Computed values

H transfer to the surface (Si3H8* → SiH3SiH2SiH2* + H*) on the Si-terminated TaSi2(10-12) slab with a preadsorbed Br layer of 7.9 atoms nm⁻², in-plane cell area 1.53 nm²; r2SCAN+rVV10//rev-vdW-DF2 (remark: not checked against measurements; the surface itself rearranges; an adsorbed state may be short-lived; it may split as it lands; the layer rearranges into a higher form than its reference, and a lower one may exist; the layer has a lower arrangement that the search missed; may include a further rebuilding of the surface); reaction energy E_rxn, non-interacting separate adsorbates: -0.09 eV
elementary step CH3CH(CH3)O* + * → CH3C(CH3)O* + H* on Co(0001); rev-vdW-DF2 (remark: not checked against measurements); reaction energy E_rxn, non-interacting separate adsorbates: 0.31 eV
reaction CuCl* + H* → Cu* + HCl* on Al-terminated θ-CuAl2(001) precovered with 19.2 H per nm², in-plane cell area 1.46 nm²; r2SCAN+rVV10//rev-vdW-DF2 (remark: this method puts whole depositions too far uphill); reaction energy E_rxn, non-interacting separate adsorbates: 1.41 eV
the reaction HCHO* → HCO* + H* on Ru(0001) precovered with 2.9 PF3 per nm², 1.02 nm² cell; r2SCAN+rVV10//rev-vdW-DF2 (remark: not checked against measurements); reaction energy E_rxn, non-interacting separate adsorbates: -0.40 eV
a-SrTiO3, reaction Sr-O + HCl → Sr-Cl + H-O of one molecule with one Sr-O bond, bond length 2.44 Å, site chosen for a low product, attacked atom Sr (7 O), leaving atom O (1 Ti, 3 Sr, at 100°, 105° and 111° to the bond); rev-vdW-DF2 on r2SCAN+rVV10 geometries (remark: the same calculation in r2SCAN+rVV10 missed its lab check on reaction energies; a learned potential made the glass; other bonds change too; the search is unsure in glasses with a metal; the molecule splits at another bond first; the attacked bond doesn't fully break); E(product) − E(empty glass) − E(free molecule): -1.77 eV
Si(100)-(2×1), with one Cl on each dimer atom, etch step (*Si)2(*SiCl)SiCl + Br(g) → Si-Br-Si, with the radical bridging the two atoms whose bond has parted (Br• breaking the Si-Si dimer bond), 1.18 nm² cell; r2SCAN+rVV10 (remark: not checked against measurements; its electronic state is in doubt; other bonds change too; without the halogen atom's spin-orbit coupling); product energy with respect to the separated reactants: -0.98 eV
MoSi2(110) surface step MoOI3(a) → MoOI2(a) + I(a) (tetragonal phase, Mo/Si-terminated); optB88-vdW//rev-vdW-DF2 (remark: this method puts whole depositions too far uphill); reaction energy E_rxn, non-interacting separate adsorbates: 0.03 eV
adsorbate-free GaN(10-10), etch step ClF3(g) → ClF (on 1 N) + 2 F (each on 1 Ga) (ClF3 breaking its Cl-F bond), simulation cell of 0.99 nm²; r2SCAN+rVV10 (remark: not checked against measurements; the path was followed in a higher electronic state); energy of reaction (infinitely separated reactants to product): -5.02 eV
Al(CH3)Cl2* dissociating to Al(CH3)Cl* + Cl* on Al/Cu-terminated η2-CuAl(001) (b < c < a); RPBE//rev-vdW-DF2 (remark: this method puts whole depositions too far uphill); reaction energy E_rxn, non-interacting separate adsorbates: 0.19 eV
hydrogenated amorphous silicon carbide (SiC:H) with 42% H (modelled as Si40C44H60), reaction Si-C + H2S → Si-SH + H-C of one molecule with one Si-C bond, at one 1.89 Å bond picked for a low product, with the attacked Si bonded to 4 C, and the leaving C to 1 H and 3 Si at angles of 84°, 113° and 116° to the bond; r2SCAN on r2SCAN+rVV10 geometries (remark: the same calculation in r2SCAN+rVV10 missed its lab check on reaction energies; the glass is a bond-switching model); E(product) − E(empty glass) − E(free molecule): -0.71 eV
reaction Zr(Cp)* → Zr(cyclo[CCHCHCHCH])* + H* on Al-terminated D023-ZrAl3(110); optB88-vdW//rev-vdW-DF2 (remark: this method puts whole depositions too far uphill); reaction energy E_rxn, non-interacting separate adsorbates: 0.58 eV
CH3CHCHC(CH3)O* dissociation to CH3CCHC(CH3)O* + H* on the RuAl(110) surface exposing both Al and Ru; rev-vdW-DF2 (remark: not checked against measurements); reaction energy E_rxn, non-interacting separate adsorbates: 0.03 eV
SiH2Cl2* → SiHCl2* + H* step on Ni-terminated δ-Ni2Si(100), indexed with b < a < c, at an Si precoverage of 13.4 nm⁻², in-plane cell area 1.05 nm²; RPBE//rev-vdW-DF2 (remark: not checked against measurements; the surface itself rearranges); reaction energy E_rxn, non-interacting separate adsorbates: -1.36 eV
a-La2O3, reaction La-O + CH3OH → La-OCH3 + H-O of one molecule with one La-O bond, for one 2.48 Å bond chosen as representative, with 7 O around the La under attack and 4 La around the leaving O, at 93°, 98° and 103° to the bond; PBE0-D3(BJ) on r2SCAN+rVV10 geometries (remark: the same calculation in r2SCAN+rVV10 missed its lab check on reaction energies; a learned potential made the glass; other bonds change too; the search is unsure in glasses with a metal; the molecule falls apart with no barrier; the attacked bond doesn't fully break); E(product) − E(empty glass) − E(free molecule): 0.31 eV
dissociation of adsorbed H2 into 2 adsorbed H atoms on Rh(100); optB88-vdW//rev-vdW-DF2 (remark: not checked against measurements); reaction energy E_rxn, non-interacting separate adsorbates: -0.89 eV
a-Ga2O3, reaction Ga-O + HF → Ga-F + H-O of one molecule with one Ga-O bond, attack at the Ga of one GaO5 unit, 1.84 Å bond taken as typical, leaving O shared by 3 Ga at 99° and 129° to this bond; r2SCAN on r2SCAN+rVV10 geometries (remark: the same calculation in r2SCAN+rVV10 missed its lab check on reaction energies; a learned potential made the glass; other bonds change too; the search is unsure in glasses with a metal; the attacked bond doesn't fully break); E(product) − E(empty glass) − E(free molecule): -0.41 eV